Calculated properties

a two-atom system of uncharged C and Ba in free space (lowest electronic state found, spin-unrestricted) was studied in scalar-relativistic ωB97M-V (remark: unlike r2SCAN's), where its difference between the numbers of majority- and minority-spin electrons at 0.25 Å equals 0.00.
Ni13In9 (C2/m) (r2SCAN structure, axes b < c < a) was studied in r²SCAN + Boltzmann transport with a constant relaxation time (remark: this method missed its lab check on Hall coefficients for a constant mean free path), where its low-field ordinary Hall constant at 295 K, averaged over field directions (positive if hole-like) equals -0.662 ×10⁻¹⁰ m³/C.
the polar Pca2₁ phase of ZrO$_2$ with 12.5 cat.% Sc and 12.5 cat.% Ta (stress-free, one quasi-random Zr24Sc4Ta4O64 cell, uniform polarization reversal through the tetragonal structure) was studied in HSE06 on r²SCAN+rVV10 geometries, where its theoretical VBM–CBM gap (at the transition state) equals 5.3 eV.
gaseous TaMeCl4 (name: tetrachloro(methyl)tantalum) was studied in ωB97X-D3(BJ), where its d(Ta–C) equals 2.134 Å, its minimum Ta–Cl distance between central atom and ligand equals 2.278 Å, its longest Ta–Cl distance from the central atom to a ligand equals 2.312 Å, its narrowest C–Ta–Cl angle equals 85 degrees, its maximum C-Ta-Cl angle equals 117 degrees and its smallest chlorine–tantalum–chlorine angle equals 91 degrees.
Within PBEsol, alpha′-Ag3In (Pm-3m) (remark: not checked against measurements) is found to have a S$_F$, summed over both spins of 34.0 Å⁻², a ⟨v$_F$⟩ of 13.2 ×10⁵ m/s and a density of states at the Fermi level of 0.292 states/(eV atom).
Within PBEsol, Mo6 cluster adsorbed on the bare theta-TaN(0001) surface with Ta termination (lowest flat-lying form) is found to have a smallest Mo-Mo separation within the cluster of 2.26 Å, a shortest distance to a surface Ta atom of 2.51 Å, a net Bader charge of the cluster of -1.58 e, a sum of the Hirshfeld spin moments of the cluster atoms of 0.0 Bohr magnetons and an E$_{adh}$ (vs. isolated cluster at its as-adsorbed geometry, positive if bound) of 21.52 eV.
the gas-phase reaction WF6 + Si(CH3)(OSiH3)3 → W(CH3)F5 + SiF(OSiH3)3 (second reactant: a molecular model of a methyl; surface modeled: a low-k organosilicate) was studied in ωB97X-D3(BJ), where its reacting W-F bond length in reactant 1 equals 1.84 Å, its BO_Mayer(W–F) of the reacting bond in reactant 1 equals 1.09, its W partial charge in the first reactant (Hirshfeld scheme) equals 0.99 e, its Si–C bond length (reacting bond, second reactant) equals 1.84 Å, its BO_Mayer(Si–C) of the reacting bond in reactant 2 equals 1.22 and its reaction-site Si charge in the second reactant from Hirshfeld population analysis equals 0.57 e.
Within optB88-vdW//rev-vdW-DF2, surface-bound TiCl$_3$ on aluminum-terminated Al$_3$Ti(110) (remark: the same calculation in rev-vdW-DF2 missed its lab check) is found to have an E$_{ad}$ (negative = bound) of -2.62 eV and an E$_{form}$ (ref. Ti(s), HCl(g), H$_2$(g)) of -5.53 eV.
Within r²SCAN+rVV10, MoCl5 adsorbed on a full inhibitor layer of p-toluidine (bound by toluidine → C7H8N* + ½ H2; 2.0 per nm²), less one molecule per cell, on bare W(110) slab (1.48 nm² cell) is found to have a closest Mo···W contact, Mo of the molecule to W of the surface of 2.75 Å, a z(Mo, precursor) − z(top heavy atom, undisturbed layer) of -0.1 Å and a Bader net charge of the adsorbate of -2.08 e.
Within LAK on r²SCAN geometries, an In atom (bonded to 5 O; 3.43 Å from the defect) at interstitial H (charge +1; as a hydroxyl; nearest metals Zn at 2.4 Å, Zn at 2.6 Å, Zn at 2.9 Å, In at 2.9 Å and In at 3.4 Å) in amorphous indium gallium zinc oxide with an atomic ratio of In:Ga:Zn = 1:1:2 (remark: such values missed their lab check, which had only other elements; a learned potential made the glass) is found to have a QCC C_Q for In-115 of 264 MHz.
H in an interstitial position in Nb (#229) was studied in r²SCAN, where its relaxation volume in a 216-site supercell equals 3.1 Å³, its nearest defect atom–Nb distance equals 1.92 Å and its net atomic charge of the H defect atom from Bader analysis equals -0.70 e.
Within r²SCAN+rVV10, the reaction BH3(g) → BH2* + H* (dissociative adsorption) at the two atoms of one dimer (bare Si and bare Si) on clean Si(001)-2×1, strained by −1.5% in its plane (2.29 nm² cell) (remark: this method missed its lab check on barriers) is found to have a transition-state energy relative to the adsorbed state of 0.08 eV, an apparent barrier referenced to separated reactants of -2.08 eV and an activation energy of the reverse reaction of 0.04 eV.
dissociative ionization of gas-phase ZrCl(NH$_2$) by electron impact to give Zr(NH$_2$)⁺ + Cl + 2e⁻ was studied in r²SCAN-D4//ωB97X-D3(BJ) (remark: not checked against measurements; a ground state's spin is unsure), where its thermochemical onset at 0 K equals 11.29 eV.
An O atom (bonded to 3 Ga; 2.62 Å from the defect) at interstitial H (charge -1; as a hydroxyl; nearest metals Ga at 2.4 Å, Ga at 2.5 Å, Ga at 2.5 Å, Ga at 2.6 Å and Ga at 2.7 Å) in amorphous Ga$_2$O$_3$ (a-Ga$_2$O$_3$) was studied in LAK on r²SCAN geometries (remark: such values missed their lab check; a learned potential made the glass; metals trap two of the electrons, and in HSE06 such forms are almost never as stable as charge +1; includes a lasting rearrangement of the glass), where its ¹⁷O QCC (C_Q) equals 4.11 MHz.
the gas-phase reaction HCl + SiH(NH2)3 → H2 + SiCl(NH2)3 (second reactant: a molecular model of a hydride on nitride; surface modeled: silicon nitride) was studied in transition-state theory with Eckart tunneling on ωB97M-V//ωB97X-D3(BJ) (remark: not checked against measurements), where its log10 of the high-pressure-limit rate constant (cm³ molecule⁻¹ s⁻¹) at 100 °C equals -26.4, its log10 of the high-pressure-limit rate constant (cm³ molecule⁻¹ s⁻¹) at 200 °C equals -23.7, its log10 of the high-pressure-limit rate constant (cm³ molecule⁻¹ s⁻¹) at 300 °C equals -21.8 and its log10 of the high-pressure-limit rate constant (cm³ molecule⁻¹ s⁻¹) at 400 °C equals -20.6.
The complex formed by a missing O atom and a Ge atom occupying a Si lattice site in alpha-quartz SiO$_2$ (charge +2, atom: Ge with 3 O at 1.67 to 1.69 Å, part of the defect) was studied in r²SCAN ΔSCF (remark: such values missed their lab check), where its Ge 2p XPS shift due to final-state effects (referenced to germanium substituting for silicon in the 0 charge state) equals -0.17 eV.